First-principles data

SbAs3P3I3, sheet by DFT-PBE (remark: doubtful: the cell and its end members may not have kept one structure) => energy of mixing from As4P3I3 and Sb4P3I3 as such sheets 13.27 meV/atom